Simulation summary

At the r²SCAN+rVV10 level, Be1 F4 O4 P2 (space group P41212, no. 92) shows a volume of 12.7 Å³/atom.
According to GGA-PBE, RbPbLuF6 (space group P-1) (no spin) has a volume of 16.2 Å³/atom.
At the r²SCAN+D4 level, As1 F3 O1 (space group Imm2, no. 44) shows a volume of 14.6 Å³/atom.
At the optB86b-vdW level, I5 In1 La4 (space group C2/m, no. 12) shows a volume of 38.9 Å³/atom.